Crystal & Symmetry & System & Theory & Result \\
\hline
FeSrNO$_{2}$ & P4/mmm, No. 123 & - & DFT (PBE) & lattice constant a 3.996 Å; lattice parameter c 3.593 Å; volumetric mass density 5.483 g/cm³; average distance from each atom to its closest neighbor 2.055 Å; minimum first-shell distance around N 1.796 Å; largest N–ligand distance in the first coordination shell 1.796 Å \\
Ti-Mo compound TiMo & Cmmm, No. 65 & uniaxial [001] strain of +2% & DFT-LDA & lattice constant a 3.088 Å; b-axis length 4.558 Å; lattice parameter c 4.287 Å; volumetric mass density 7.914 g/cm³; average distance from each atom to its closest neighbor 2.642 Å; minimum first-shell distance around Ti 2.642 Å \\
Ru-Cu-Al compound Ru$_{3}$Cu$_{3}$Al$_{2}$ & R-3m, No. 166 & - & DFT (PBE) & lattice constant a 4.252 Å; lattice parameter c 20.66 Å; volumetric mass density 8.436 g/cm³; average distance from each atom to its closest neighbor 2.570 Å \\
Hf2Nb3 & Fmmm & - & DFT (PBE) & lattice constant a 3.381 Å; b-axis length 4.923 Å; lattice parameter c 23.57 Å; volumetric mass density 10.76 g/cm³; average distance from each atom to its closest neighbor 2.835 Å; minimum first-shell distance around Nb 2.710 Å \\
Fe-Ir-Ni compound Fe$_{2}$IrNi$_{5}$ & I4/mmm, No. 139 & at a pressure of 16 GPa & DFT (PBE) & lattice constant a 4.969 Å; lattice parameter c 7.113 Å; volumetric mass density 11.30 g/cm³; average distance from each atom to its closest neighbor 2.484 Å; minimum first-shell distance around Ir 2.484 Å; largest Ir–ligand distance in the first coordination shell 2.500 Å \\
TiSnS$_{4}$ (titanium tin sulfide) & Imma, No. 74 & at a pressure of 3 GPa & DFT (PBEsol) & lattice constant a 6.738 Å; b-axis length 7.145 Å; lattice parameter c 9.911 Å; volumetric mass density 4.104 g/cm³; average distance from each atom to its closest neighbor 2.439 Å; minimum first-shell distance around Sn 2.520 Å \\
B$_{2}$NP & Cm, No. 8 & uniaxial [001] strain of -1.2% & PBE+D3(BJ) & lattice constant a 5.737 Å; b-axis length 2.748 Å; lattice parameter c 4.895 Å; volumetric mass density 2.911 g/cm³; average distance from each atom to its closest neighbor 1.608 Å; minimum first-shell distance around N 1.509 Å \\
Fe$_2$BiTiO$_6$ & R3 & - & DFT (PBE) & lattice constant a 5.335 Å; lattice parameter c 14.36 Å; volumetric mass density 6.538 g/cm³; average distance from each atom to its closest neighbor 1.999 Å; minimum first-shell distance around Fe 1.971 Å; largest Fe–ligand distance in the first coordination shell 2.223 Å \\
ordered MoSe$_{0.5}$Te$_{1.5}$ & - & 2D form, -0.5% uniaxial strain along the shortest lattice vector & DFT (PBE) & lattice constant a 3.469 Å; b-axis length 6.041 Å; average distance from each atom to its closest neighbor 2.637 Å; distance between the outermost atomic planes 3.692 Å; minimum first-shell distance around Te 2.717 Å; largest Te–ligand distance in the first coordination shell 2.737 Å \\
Rb$_{4}$MnNi$_{2}$O$_{6}$ (rubidium manganese nickel oxide) & C2/m, No. 12 & - & PBE+U & lattice constant a 9.690 Å; b-axis length 6.468 Å; lattice parameter c 8.231 Å; β (conventional cell) 91.40 degrees \\
KBiZr$_{2}$O$_{6}$ (potassium bismuth zirconium oxide) & C2/m, No. 12 & +0.75% equibiaxial strain in (010) & DFT (PBE) & lattice constant a 11.98 Å; b-axis length 5.764 Å; lattice parameter c 5.985 Å; volumetric mass density 4.625 g/cm³; average distance from each atom to its closest neighbor 2.117 Å; minimum first-shell distance around O 1.911 Å \\
Mn-Fe-Pt-Co compound MnFePtCo$_{9}$ & P3m1, No. 156 & -1% equibiaxial strain in (0001) & DFT (PBE) & lattice constant a 5.031 Å; lattice parameter c 6.265 Å; volumetric mass density 10.11 g/cm³; average distance from each atom to its closest neighbor 2.500 Å; minimum first-shell distance around Pt 2.516 Å; largest Pt–ligand distance in the first coordination shell 2.570 Å \\